WC predicts that a (010)-oriented surface of Sb4Se3Te3 (C2/m, no. 12) (6.2 Å film) (remark: doubtful: it includes the strain energy of another functional's geometry) has a surface energy of 0.62 J/m².

PBEsol+D3(BJ) gives the (0001) surface of beta-Ge3N4 (P63/m) (7.8 Å film) an ionization potential of 5.78 eV.

PBE gives a neutral Al-on-Ga antisite defect in AlGaO3 (R32, no. 155) (40-atom cell) a mean outward shift of the defect site's first shell of neighbours of -0.059 Å and a largest shift of a host atom of 0.072 Å.

PBE gives a (010)-oriented surface of Pb3Se2Te (C2/m, no. 12) (6.7 Å film) a surface energy of 0.44 J/m².

MACE-MPA-0 (machine-learned potential) gives a (11-20)-oriented surface of Ge3C (P-6m2, no. 187) (9.0 Å film) a surface energy of 0.18 J/m².

PBEsol gives the (0001) surface of SnGe (R-3m) (21.5 Å film, hydrogen-capped) a work function of 4.64 eV.

PBEsol predicts that Fe substituting for Co (site 3 of 3) in TaWCo4 (P-6m2) (12.5% Fe) has a lattice constant a of 4.666 Å, a lattice constant c of 7.587 Å, a mean distance from the doped site to its 6 nearest neighbours of 2.328 Å and a change in volume per atom of 0.302 %.

LDA predicts that a freestanding sheet of BiSbSTe2 (C2/m, no. 12) (1 layer) (remark: doubtful: it includes the strain energy of another functional's geometry) has an energy of formation of -0.20 eV per atom.

PBE+D3(BJ) gives a neutral Ta-site vacancy in WTaSSe3 (P3m1, no. 156) (24-atom cell) a mean outward shift of the defect site's first shell of neighbours of 0.033 Å and a largest shift of a host atom of 0.144 Å.

LDA predicts that a freestanding sheet of GaAgBr4 (C2/m, no. 12) (2 layers) has an electron affinity of 5.15 eV.

LDA predicts that a (10-10)-oriented surface of 2H-aluminum phosphide (13.4 Å film) has a calculated band gap of 1.62 eV. Experimentally, bulk AlP (F-43m) has a band gap of 2.45 eV (300 K).

PBE+U gives a (0001)-oriented surface of Cu3InO2 (R-3m, no. 166) (9.8 Å film) (remark: doubtful: it includes the strain energy of another functional's geometry) a surface energy of 0.24 J/m².

PBEsol gives the (001) surface of Cr2TiS4 (C2/m) (10.6 Å film) a net moment of 0.41 μB per atom.

r2SCAN predicts that NiCdSe2 (R3m, no. 160) has a net moment of 0.40 μB per atom.

PBEsol+D3(BJ) gives AlSe (aluminum monoselenide) (C2/m, no. 12) (remark: doubtful: it includes the strain energy of another functional's geometry) an energy of formation of -0.52 eV per atom.

PBE predicts that a (11-20)-oriented surface of MnCdTe2 (P-3m1, no. 164) (4.2 Å film) has an electron affinity of 4.70 eV.

AM05 predicts that NbTaLi2O6 (R3, no. 146) has a volume of 10.7 Å³ per atom.

revPBE predicts that a (100) film of TiSi (about 11 Å thick) (remark: doubtful) has a density of states within about 0.2 eV of the Fermi level of 0.633 states/eV per atom.

r2SCAN gives a neutral Al-site vacancy (site 3 of 3) in Al5Mo (P6_322, no. 182) (36-atom cell) a mean outward shift of the defect site's first shell of neighbours of -0.019 Å and a largest shift of a host atom of 0.127 Å.

PBE gives HfIr3Co2RhAs4 (Amm2) a mean distance from Co to its 2 nearest neighbours of 2.442 Å.

PBE predicts that a (010)-oriented surface of ZnCdMgO3 (Cm, no. 8) (8.3 Å film) has a calculated smallest direct gap of 1.393 eV.

PBE0@PBE gives a (010)-oriented surface of Al2GeSiO7 (Cm, no. 8) (11.8 Å film) an electron affinity of 3.23 eV.

PBE predicts that SnZr2SrBa2O9 (Cmmm, no. 65) has a shear modulus (Hill average) of 87.25 GPa, a Young's modulus (Hill average) of 218.5 GPa, a highest zone-centre vibration of the computed cell of 740.0 cm⁻¹, a Poisson's ratio (Hill average) of 0.252, a longitudinal speed of sound in a polycrystal of 6.579 km/s and a transverse speed of sound in a polycrystal of 3.788 km/s.

PET-MAD-S 1.6 (machine-learned potential) gives a (001)-oriented surface of HfO2 (hafnium oxide) (Pbca, no. 61) (5.1 Å film) a surface energy of 1.76 J/m².